Calculated properties

Formula; Space group; Method; Bulk modulus [GPa]
Cu2 Hg1 Se3 Sn1 Te1; Cm; r²SCAN; 57
As1 Na1 Ni1 O4; R-3; GGA-PBEsol; 77
C2 Co1 Sc1; P4/nmm; r²SCAN; 216
Cu1 Rh2; P-3m1; r²SCAN+D4; 244
Hf3Co2Au3; P4/mmm; r²SCAN; 153
Hf3ZnO; Cmcm; r²SCAN+rVV10; 165
Co3 In1 Sn2; P6/mmm; r²SCAN; 110
Ge1 Sb2 Se4; R-3m; r²SCAN+rVV10; 40
Dy1 Ni1 Sn1; Pnma; r²SCAN; 98
CaIrSi2; Cmcm; r²SCAN; 116
Cu1 Te4 Y5; I4/m; r²SCAN+rVV10; 62
Cu2ZnGeTe2S2; P1; r²SCAN; 66
O9 Sr4 Ta2; P-3c1; r²SCAN+rVV10; 110
Mg2 N2 Zr1; P-3m1; r²SCAN+rVV10; 121
Nb1 Re2 Ti1; Fm-3m; r²SCAN; 261
Ge4 Zr5; Pnma; r²SCAN; 129
Li2 Mn3 O7; P-1; r²SCAN; 100
Sc8In7HfF48; R-3; r²SCAN; 12
SrMgAu5; I-4m2; r²SCAN; 94
gamma-Ca2GeO4; -; r²SCAN; 93
Ni15 Sn4 V1; P4/mmm; r²SCAN; 195
Ti3Cd3O; Fd-3m; GGA-PBEsol; 122
CdAlSbSe; Pca21; r²SCAN+rVV10; 52
Al1 Sc1 Y1; Cmcm; r²SCAN; 63